Computed values

r2SCAN+rVV10 run on KLaSiS4 [P2_1] finished: shear modulus = 14.4 GPa, Young's modulus = 36.3 GPa, Poisson ratio = 0.26, density = 3.12 g/cm³, hydrostatic bulk modulus = 24.4 GPa, universal anisotropy index = 0.67; vs experimental value: KLaSiS4 (monoclinic): density = 3.127 g/cm³ (single crystal, from X-ray cell)
r2SCAN run on CaP [P-6m2] finished: shear modulus = 34.4 GPa, Young's modulus = 85.0 GPa, Poisson ratio = 0.23, density = 2.43 g/cm³, hydrostatic bulk modulus = 52.9 GPa, universal anisotropy index = 0.33
r2SCAN run on NiRhIr2 [I-4m2] finished: shear modulus = 162 GPa, Young's modulus = 413 GPa, Poisson ratio = 0.27, density = 17.1 g/cm³, hydrostatic bulk modulus = 303 GPa, universal anisotropy index = 0.37
r2SCAN run on SrMg4Ga2 [Cmmm] finished: shear modulus = 29.4 GPa, Young's modulus = 71.8 GPa, Poisson ratio = 0.22, density = 3.24 g/cm³, hydrostatic bulk modulus = 42.6 GPa, universal anisotropy index = 0.45